Computed values

| Compound | Symmetry | Theory | Result |
|---|---|---|---|
| C8H24N2O4S | P42/nmc | r²SCAN+rVV10 | E_hull 127 meV/atom; cohesive energy Ec 4.01 eV atom⁻¹; ρ_calc 1.37 g/cm³ |
| Nb4Rh5Ga | Pmmm | r2SCAN | ε2 at 0.5 eV excluding the intraband (Drude) term 86; ε2 at 0.75 eV excluding the intraband (Drude) term 63; ε2 at 1 eV excluding the intraband (Drude) term 38; ε2 at 1.25 eV excluding the intraband (Drude) term 28; ε2 at 1.5 eV excluding the intraband (Drude) term 29; ε2 at 2 eV excluding the intraband (Drude) term 30 |
| Eu3N7P3 | P2/c | r²SCAN shifted to the HSE06 gap | computed offset of the absorption onset above the band gap 0.16 eV; photon energy at which the direct absorption coefficient reaches 10 μm⁻¹ 2.50 eV; linear absorption coefficient (direct transitions, 589 nm) 0.00 per μm; η_max of an ideal 0.5 μm thick solar cell (direct transitions only) 13.4 % |
| In5K3Se8 | P422 | r²SCAN+rVV10 | E_f -0.97 eV atom⁻¹ |